Calculated properties

formula  symmetry  case  theory  remark  result
PdS₈SrV₂  P3̄, #147  -  r2SCAN+D3(BJ)  -  softest optical mode frequency at q = 0 (negative if unstable) 48.36 cm-1
K₃NaSe₂  P4̄m2, #115  in the K₃NaTe₂ lattice  LDA  -  computed smallest valence-to-conduction band gap at the same k-point 1.467 eV
FeNiO3  R-3  -  LDA  -  average DOS within approximately ±0.2 eV of the Fermi level 0.921 states/eV per atom; DOS spin polarization near E_F -36.25 %; largest atomic spin magnetic moment 1.402 μB
Se₈Sn₃Zr  R3̄m, #166  -  r2SCAN+D3(BJ)  -  lattice constant a 7.648 Å; lattice constant c 18.92 Å; mass density 5.610 g/cm³; average nearest-neighbor distance 2.707 Å
Mg2LaZn3  P6/mmm  -  r²SCAN  -  electrical resistivity at 300 K 38.2 μΩ cm
C₃GeSi₅Sn₃  Cm, #8  +3% isotropic strain within the (001) plane  HISS+SOC  -  computed smallest valence-to-conduction band gap at the same k-point 0.474 eV; strain-induced change in total energy 26.77 meV/atom; average in-plane stress (tensile positive) 7.589 GPa
B₃CHf₂Zr₄  C2, #5  -  r²SCAN  -  average DOS within approximately ±0.2 eV of the Fermi level 0.505 states/eV per atom
LaPbSbO6  P312  -  PBEsol+D3(BJ)  doubtful  m_h* (harmonic average over directions) 2.924 m_e